First-principles data

Pt on Si's site with added H near the interface of SiO2 on Si0.75Ge0.25(001) strained to Si, 3.4 Å into the Si0.75Ge0.25 from interface 1 by HSE06 hybrid DFT (remark: one site in one model; not checked against measurements) → hydrogen binding energy relative to the interstitial 8.3 Å inside Si0.75Ge0.25, with the Fermi level at the valence band maximum of Si0.75Ge0.25 (positive if bound) 1.11 eV, binding energy (positive if bound) relative to interstitial H 8.3 Å into the Si0.75Ge0.25, Fermi level at mid-gap of Si0.75Ge0.25 1.81 eV, E_b (positive = bound) vs. H_i at 8.3 Å depth in Si0.75Ge0.25, E_F = E_CBM of Si0.75Ge0.25 1.47 eV